According to DD-PBE0, the Cl_O defect in melt-quenched amorphous InGaZnO$_{4}$ (quench rate: 270 K/ps) (first coordination shell of the O site before defect formation: Ga 1.83 Å, Zn 2.02 Å, In 2.14 Å, In 2.21 Å) (remark: a learned potential made the glass; not checked against measurements; one site in one model) has an incorporation energy of ½Cl$_{2}$ into the O vacancy (initial charge 0, final charge +1, Fermi energy at the CBM, negative if exothermic) of -0.63 eV and an incorporation energy of ½Cl$_{2}$ into the O vacancy (initial charge +2, final charge +1, Fermi energy at the CBM, negative if exothermic) of -1.86 eV.